wurtzite gallium mononitride, Ge_Ga–N_i complex, charge +1, spin 1/2, about C1 symmetry, nucleus: Ga with 4 N at 1.91 to 1.94 Å, 2.64 Å from the atom with the most spin by HSE06 -> quadrupole coupling eQVzz/h of ⁶⁹Ga 28.8 MHz, field-gradient asymmetry η 0.40, net spin on the atom (in its Voronoi cell) 0.018 electrons, net s spin on the atom (in its PAW sphere) 0.005 electrons, net p spin on the atom (in its PAW sphere) 0.015 electrons, net d spin on the atom (in its PAW sphere) 0.008 electrons
beta-gallium sesquioxide in No. 12, Mg_Ga–N_O complex, charge +3, spin 1/2, on the O site with 3 Ga at a mean 1.91 Å and the Ga site with 6 O at a mean 2.00 Å, about C1 symmetry, nucleus: Ga with 6 O at 1.89 to 2.25 Å, 3.01 Å from the atom with the most spin by r²SCAN on HSE06 geometries -> quadrupole coupling eQVzz/h of ⁶⁹Ga 22.6 MHz, net spin on the atom (in its Voronoi cell) 0.001 electrons